When a copper-on-nickel substitution in NiRh₂Ti (P4/mmm) (1-in-8 replacement) is calculated with r²SCAN, the density of states within about 0.4 eV of the Fermi level is 0.841 states/eV per atom.